Q: What does HSE06 give for PbB2SO2F2 in Cm?
A: The computed band gap is 4.01 eV.

Q: What does r2SCAN give for Ga3PSb2 in Imm2?
A: The lowest optical phonon at the zone centre (negative if imaginary) is 59.79 cm⁻¹, the mean lattice thermal conductivity at 300 K is 22.08 W/(m K) and the mean lattice thermal conductivity at 300 K with a single isotope of each element is 22.78 W/(m K).

Q: What does rev-vdW-DF2 give for CaRhP in P63/mmc?
A: The density of states within about 0.2 eV of the Fermi level is 0.684 states/eV per atom.

Q: What does LDA give for K3Rb3Te2SSe3 in R3?
A: The hole mass (harmonic mean over directions) is 1.472 m_e.